DFT results

We ran r2SCAN+rVV10 on Hf3 Pt1 S4 Te4 (space group P2/m) (+3% biaxial strain in the (100) plane) and found that its density of states within about 0.4 eV of the Fermi energy is 0.240 states/eV per atom.
We ran DFT (PBEsol) on AgScSe2 (space group P3m1) and found that its mean atomic volume is 23.0 Å³ per atom.
We ran PET-OMat-S (machine-learned potential) on Mn2 N1 (space group P4_2/mnm) and found that its mean atomic volume is 10.3 Å³ per atom.
We ran PET-OMat-S (machine-learned potential) on Ba2 Pb1 S3 (space group P-3m1) (P-3m1 order with 17% unlike pairs) and found that its mean atomic volume is 31.4 Å³ per atom.
We ran r2SCAN+rVV10 on Br4 Ge1 Li2 (space group I4/mmm) and found that its formation energy per atom is -1.18 eV atom⁻¹.
We ran DFT (PBEsol) on B4 Co2 Mn1 (space group Immm) (spins up-up-down-down) and found that its mean atomic volume is 7.5 Å³ per atom.
When C5 Cr1 Mo2 W2 (space group Amm2) (-4.5% biaxial strain in the (001) plane) is calculated with r2SCAN meta-GGA, the density of states within about 0.2 eV of the Fermi energy is 0.183 states/eV per atom and the mean in-plane stress σ_∥ (positive = tensile) is -45.08 GPa.
We ran GW (G0W0 from PBE) on Al1 As3 Ga2 (space group I-4m2) (-2.4% biaxial strain in the (001) plane) and found that its theoretical direct band gap is 1.911 eV.
We ran mBEEF on C2H8NO2P (space group P2_1/c) (remark: doubtful: it includes the strain energy of another functional's geometry) and found that its formation energy per atom is -0.67 eV atom⁻¹.
When C12H12N2S2 (space group P-1) (at 3 GPa) is calculated with r2SCAN+rVV10, the electron effective mass is 1.01 m_0.
When Pt4 Ti3 (space group I4/mmm) is calculated with r2SCAN meta-GGA, the formation energy per atom is -0.90 eV atom⁻¹.
When Cu2MnHfS4 (space group I-42m) (-1% biaxial strain in the (010) plane) is calculated with vdW-DF-C09, the net spin moment is 0.00 μB per atom.
When Cr6 Fe7 (space group R-3m) (+2% biaxial strain in the (0001) plane) is calculated with DFT-LDA, the net spin moment is 0.17 μB per atom.
We ran r2SCAN meta-GGA on Ba3NiO4 (space group R-3c) (+1% biaxial strain in the (0001) plane) and found that its net spin moment is 0.25 μB per atom.
We ran Stillinger-Weber (force field) on S5 Se2 Te1 Zn8 (space group P3m1) and found that its lowest ω_opt(Γ) (< 0 if imaginary) is 28.88 cm⁻¹.
We ran optB88-vdW on Pt2 Se8 Ta1 V1 (space group P-1) and found that its net spin moment is 0.15 μB per atom.
We ran SevenNet-0 (machine-learned potential) on antiperovskite Yb3AlC (space group Pm-3m) and found that its bulk modulus is 34 GPa.
When Cd1 S2 Te2 Zn3 (space group R3m) is calculated with r2SCAN meta-GGA (remark: doubtful: the gap is so narrow that the bands may be inverted), the electron effective mass is 0.12 m_0.
When As2 Li3 Lu1 (space group P-3m1) is calculated with SevenNet-l3i5 (machine-learned potential), the formation energy per atom is -0.97 eV atom⁻¹.
We ran HSEsol on HfZn (space group P4/nmm) and found that its theoretical band gap is 0.00 eV.
We ran PBEsol+SOC on As1 Fe1 Nb1 (space group P-62m) (remark: not the ground state) and found that its density of states within about 0.2 eV of the Fermi energy is 0.845 states/eV per atom, its maximum atom-resolved spin moment is 0.462 μB and its magnitude of the largest atomic orbital magnetic moment is 0.018 μB.
When Li3SbO4 (space group I4/mmm) is calculated with G0W0+BSE, the E_b (lowest direct exciton) is 0.670 eV, the lowest bright exciton energy is 3.905 eV and the real part of the complex refractive index at 589 nm with excitonic effects is 1.950.
When Ruddlesden–Popper K3Cd2F7 (space group I4/mmm) is calculated with DD-RSH-CAM, the theoretical band gap is 9.54 eV.
When WSb2 (space group Pnnm) is calculated with r2SCAN+rVV10, the mean atomic volume is 22.7 Å³ per atom.
We ran r2SCAN+D4 on tetradymite-type Bi2Te2Se (space group R-3m) (-1.5% uniaxial strain along [1-100]) and found that its theoretical direct band gap is 0.536 eV. Experiment gives Bi2Te2Se (R-3m) a band gap of 0.3 eV (n-type).
When C4H12F4O2Se2Pb2 (space group P-1) (at 4.5 GPa) is calculated with r2SCAN+rVV10+SOC, the theoretical direct band gap is 4.044 eV.
We ran HSE06 hybrid DFT on Ga2 Ni2 Y1 (space group Fddd) and found that its lowest ω_opt(Γ) (< 0 if imaginary) is 55.49 cm⁻¹.
We ran DFT (PBEsol) on F8 In1 Na5 (space group I-4) and found that its threshold energy for strong absorption (10 per micrometer) is 5.595 eV, its optical reflectance for 589 nm light is 3.729 %, its refractive index at 589 nm is 1.479, its optical constant k at λ = 589 nm is 0.000, its refractive index at 193 nm is 1.450 and its optical constant k at λ = 193 nm is 0.426.
When Al4ZrGeS10 (space group Amm2) (+0.5% biaxial strain in the (100) plane) is calculated with HSE06 hybrid DFT, the theoretical direct band gap is 1.622 eV.
When CrTiTaC3 (space group Imm2) is calculated with DFT (PBEsol), the net spin moment is 0.25 μB per atom.
When Fe1 Ni4 Pd2 Pt1 (space group Pmmm) is calculated with r2SCAN meta-GGA, the density of states within about 0.2 eV of the Fermi energy is 0.942 states/eV per atom, the DOS spin polarization near E_F is -69.04 %, the shear modulus (VRH average) is 84.28 GPa, the VRH-averaged elastic modulus E is 222.5 GPa, the maximum atom-resolved spin moment is 3.314 μB and the VRH Poisson's ratio is 0.320.
We ran r2SCAN meta-GGA on Mo1 Os1 Ta2 (space group Fm-3m) and found that its elastic tensor component C44 is 119.7 GPa, its VRH Poisson's ratio is 0.281, its longitudinal acoustic velocity (polycrystalline average) is 5.338 km s⁻¹, its polycrystalline transverse sound velocity is 2.945 km s⁻¹ and its Debye temperature from elastic wave velocities is 385.7 K.